Compound  Symmetry  Case  Theory  Remark  Surface energy [J m⁻²]
RhLaAs (110)  I41md, tetragonal  -  r2SCAN meta-GGA  -  1.08
PtZnF6 (01-12)  R-3, rhombohedral  -  r2SCAN meta-GGA  -  0.43
RbCeCuTe4  P4/nmm  (113) surface  r2SCAN+rVV10  -  0.46
AgHg2GaSe4  I-42m  (101) surface  r2SCAN meta-GGA  perhaps lowered by a distortion  0.23
GaPb2Sb  I-42d  (103) surface  r2SCAN+rVV10  -  0.61
IrMn3 (20-21)  P63/mmc, hexagonal  -  r2SCAN meta-GGA  -  1.95
Sr2MgCu2  Immm  (013) surface  r2SCAN+rVV10  -  0.72
SnRbTe3 (011)  P-1, triclinic  -  r2SCAN+rVV10  perhaps lowered by a distortion  0.31